Simulation summary

[r²SCAN] Ta15Ru in Pm-3m, #221, neutral tantalum vacancy (site 3 of 4), cell size N_atoms = 32: avg. 1NN radial relaxation around the defect (+ outward, − inward) = -0.131 angstrom, maximum atomic displacement in the host lattice = 0.133 angstrom
[r²SCAN] HfPtSe2Te2, neutral Hf vacancy in a sheet, 36-atom cell: electron work function = 5.3 eV
[PBEsol] GeGa2O4 in Ama2, #40, cadmium on the gallium site, 1/12 substitution: cell spin magnetic moment = 1 μB, largest local magnetic moment (spin contribution) = 0.176 μB
[SevenNet-0 (machine-learned potential)] Pd7Cu4In in P-1, #2: Hill shear modulus = 28.17 GPa, polycrystalline Young's modulus (Hill) = 79.50 GPa, VRH Poisson's ratio = 0.411, isotropic aggregate V_P = 4.233 km/s, v_t (polycrystal) = 1.645 km/s, elastic Debye temperature θ_D = 226.1 K
[LDA] Bi2Te3 (bismuth telluride) in R3m, #160, isolated sheet, 2-layer-thick film: m_e* = 0.07 m_e
[PBEsol] LaNiIn in P31m, #157, zinc on the indium site, 1/9 substitution: substitution energy E_sub = 0.5 eV
[r²SCAN] Zr4Ag in I4/mmm, neutral Zr-on-Ag antisite, 25-atom cell, Zr-rich: formation energy E_f = 1.2 eV
[r2SCAN+SOC] Mo3Ge4Si2 in C2/m, #12: density of states within about 0.4 eV of the Fermi energy = 0.159 states/eV per atom
[r²SCAN] zincblende beryllium polonide, (110)-oriented surface, 12.3 Å thick film: ionisation energy = 4.9 eV
[r²SCAN] TiNbFe4 in P-3m1, #164, (10-10)-oriented surface, 4.0 Å thick film (remark: doubtful): magnetic moment = 1.3 μB per atom
[HSE06] Pt2GeSn in Pmmn, (100) surface, 7.9 Å film: electron work function = 4.7 eV
[r2SCAN+rVV10] high-pressure clinoenstatite (MgSiO3) in C2/c, As substituting for Si, 1 in 8: cell spin magnetic moment = 1 μB, largest local magnetic moment (spin contribution) = 0.259 μB
[HSE06] CaMgIn in Pnma, #62, neutral antisite calcium on the magnesium sublattice, relative to the pure elements, supercell of 24 atoms (remark: doubtful: it includes the strain energy of another functional's geometry): formation energy E_f = 0.4 eV
[r²SCAN] Ti5Pt3 in P63/mcm, neutral Ti vacancy (8-fold site), 32-atom cell: avg. 1NN radial relaxation around the defect (+ outward, − inward) = -0.099 angstrom, maximum atomic displacement in the host lattice = 0.337 angstrom
[MACE-MPA-0 (machine-learned potential)] NaPdPS4 in Fmmm, #69, neutral native palladium interstitial, relative to the pure elements, supercell of 28 atoms: formation energy E_f = 0.3 eV
[mBEEF] RaThN2 in P63/mmc, #194, neutral antisite thorium on the radium sublattice, relative to the pure elements, supercell of 32 atoms (remark: doubtful: it includes the strain energy of another functional's geometry): formation energy E_f = -0.9 eV
[rVV10] KSnFI2 in P21/m, #11, isolated sheet, 2-layer-thick film: directional harmonic mean hole mass ⟨1/m_h*⟩⁻¹ = 0.802 m_e
[r²SCAN] CaCuSn in P4/nmm, #129, nickel on the copper site, 1/8 substitution: density of states within about 0.4 eV of the Fermi energy = 0.495 states/eV per atom
[HSE06] KLiHgF6 in P312, #149: calculated band-gap energy = 0.0 eV
[HSE06] HfAuAl in P-62m, (10-10) surface, 5.8 Å film: electron work function = 3.8 eV
[rev-vdW-DF2] InAlO3 in Cmc21: strong-absorption edge at α = 10 × 10⁴ cm⁻¹ = 3.785 eV, reflectivity R(λ = 589 nm) = 11.34 %, refractive index at a wavelength of 589 nm = 2.015, k at 589 nm = 0.000, refractive index at a wavelength of 193 nm = 2.122, k at 193 nm = 0.537
[PBEsol] ordered MgGa0.5Al0.5InO4 in Cm, #8: m_e* = 0.25 m_e
[HSE06] wolframite-type indium vanadate, mercury on the indium site, 1/4 substitution (remark: doubtful: a hybrid seldom loses a moment, so this one has probably kept a false state from its start): calculated largest gap near E_F = 2.437 eV, calculated energy gap between occupied and unoccupied states = 0.000 eV, cell spin magnetic moment = 0.000 μB, largest local magnetic moment (spin contribution) = 0.000 μB
[optB88-vdW] Ir3Ga2Al in P4/mmm, #123, (101)-oriented surface, 8.6 Å thick film (remark: doubtful: it includes the strain energy of another functional's geometry): surface energy σ = 2.3 J m⁻²